Simulation summary

Formula & Symmetry & Method & Result \\
\hline
Ti$_{3}$NiGa$_{2}$ & P4/mmm, tetragonal & DFT-r2SCAN & distance between the nearest titanium and nickel atoms 2.62 angstrom; shortest Ga–Ga distance 2.78 angstrom; shortest Ti–Ti distance 2.78 angstrom \\
Ba$_{2}$Cu$_{2}$Ga & R$\bar{3}$m, rhombohedral & r²SCAN+rVV10 & distance between the nearest copper and gallium atoms 2.50 angstrom; distance between the nearest barium and copper atoms 3.07 angstrom \\
Cu$_{5}$Ag$_{3}$ & P4/mmm, tetragonal & DFT-r2SCAN & shortest Cu–Cu distance 2.46 angstrom; distance between the nearest copper and silver atoms 2.70 angstrom; shortest Ag–Ag distance 2.81 angstrom \\
Ni4In3Ga2 & C2/m & DFT-r2SCAN & distance between the nearest nickel and gallium atoms 2.33 angstrom; distance between the nearest nickel and indium atoms 2.58 angstrom \\
WMo2Cr & F-43m & DFT-r2SCAN & shortest Mo–Mo distance 2.67 angstrom; distance between the nearest tungsten and chromium atoms 2.67 angstrom; distance between the nearest tungsten and molybdenum atoms 2.67 angstrom \\
Ti$_{4}$NiPd & P4/mmm, tetragonal & DFT-r2SCAN & distance between the nearest titanium and nickel atoms 2.61 angstrom; distance between the nearest titanium and palladium atoms 2.73 angstrom \\
CsAl(SO$_{4}$)$_{2}$ & P$\bar{3}$m1, trigonal & DFT-r2SCAN & distance between the nearest sulfur and oxygen atoms 1.45 angstrom; distance between the nearest aluminum and oxygen atoms 1.87 angstrom; distance between the nearest cesium and oxygen atoms 3.13 angstrom \\
Zr$_{3}$RhAl$_{3}$Ge$_{2}$ & P$\bar{6}$2m, hexagonal & DFT-r2SCAN & distance between the nearest rhodium and aluminum atoms 2.55 angstrom; distance between the nearest aluminum and germanium atoms 2.61 angstrom; distance between the nearest zirconium and rhodium atoms 2.82 angstrom \\
Sr$_{2}$BiAlTe$_{5}$ & Cmc2$_{1}$, orthorhombic & r²SCAN+rVV10 & distance between the nearest aluminum and tellurium atoms 2.57 angstrom; distance between the nearest bismuth and tellurium atoms 2.98 angstrom; distance between the nearest strontium and tellurium atoms 3.34 angstrom \\
P$_{2}$Cl$_{13}$ & P$\bar{1}$, triclinic & r²SCAN+rVV10 & distance between the nearest phosphorus and chlorine atoms 2.01 angstrom; shortest Cl–Cl distance 2.14 angstrom \\
Sc4Mg3 & I4/mmm & DFT-r2SCAN & shortest Mg–Mg distance 3.13 angstrom; distance between the nearest scandium and magnesium atoms 3.22 angstrom; shortest Sc–Sc distance 3.22 angstrom \\
Ra$_{3}$SeS$_{2}$ & P$\bar{3}$m1, trigonal & r²SCAN+rVV10 & distance between the nearest radium and sulfur atoms 3.30 angstrom; distance between the nearest radium and selenium atoms 3.38 angstrom \\
MoPt$_{2}$Ag & P4/mmm, tetragonal & DFT-r2SCAN & distance between the nearest molybdenum and platinum atoms 2.72 angstrom; shortest Ag–Ag distance 2.80 angstrom \\
CaBi$_{4}$Cu$_{3}$O$_{12}$ & Im$\bar{3}$, cubic & r²SCAN+U & distance between the nearest copper and oxygen atoms 1.98 angstrom; distance between the nearest bismuth and oxygen atoms 2.21 angstrom; distance between the nearest calcium and oxygen atoms 2.85 angstrom \\
FeNiPd & C2/m & DFT-r2SCAN & distance between the nearest iron and nickel atoms 2.48 angstrom; distance between the nearest nickel and palladium atoms 2.56 angstrom \\
LaCuSnSe3 & Pnma & DFT-r2SCAN & distance between the nearest copper and selenium atoms 2.41 angstrom; distance between the nearest tin and selenium atoms 2.84 angstrom; distance between the nearest lanthanum and selenium atoms 2.94 angstrom \\
BaMgZn & P2$_{1}$/c, monoclinic & DFT-r2SCAN & distance between the nearest magnesium and zinc atoms 2.82 angstrom; distance between the nearest barium and zinc atoms 3.41 angstrom \\
CaLaCuSe$_{3}$ & Pnma, orthorhombic & r²SCAN+rVV10 & distance between the nearest copper and selenium atoms 2.41 angstrom; distance between the nearest lanthanum and selenium atoms 3.00 angstrom; distance between the nearest calcium and selenium atoms 3.01 angstrom \\
Sc$_{2}$CoGa$_{2}$ & C2/m, monoclinic & DFT-r2SCAN & distance between the nearest cobalt and gallium atoms 2.34 angstrom; distance between the nearest scandium and cobalt atoms 2.73 angstrom \\
YAgZn$_{10}$ & Pmmm, orthorhombic & DFT-r2SCAN & shortest Zn–Zn distance 2.45 angstrom; distance between the nearest silver and zinc atoms 2.74 angstrom; distance between the nearest yttrium and zinc atoms 3.10 angstrom \\
LiBaYTe$_{3}$ & Cmcm, orthorhombic & r²SCAN+rVV10 & distance between the nearest lithium and tellurium atoms 2.72 angstrom; distance between the nearest yttrium and tellurium atoms 3.06 angstrom; distance between the nearest barium and tellurium atoms 3.47 angstrom \\
TiPdPt$_{6}$ & P4/mmm, tetragonal & DFT-r2SCAN & shortest Pt–Pt distance 2.73 angstrom; distance between the nearest titanium and platinum atoms 2.75 angstrom; distance between the nearest palladium and platinum atoms 2.78 angstrom \\
La2Ni2Sn & Cmmm & DFT-r2SCAN & shortest Ni–Ni distance 2.55 angstrom; distance between the nearest nickel and tin atoms 2.82 angstrom; distance between the nearest lanthanum and nickel atoms 2.97 angstrom \\
Li4Mn3Fe3Te2O16 & Cm & r²SCAN+U & distance between the nearest lithium and oxygen atoms 1.82 angstrom; distance between the nearest manganese and oxygen atoms 1.88 angstrom; distance between the nearest iron and oxygen atoms 1.92 angstrom; distance between the nearest tellurium and oxygen atoms 1.92 angstrom \\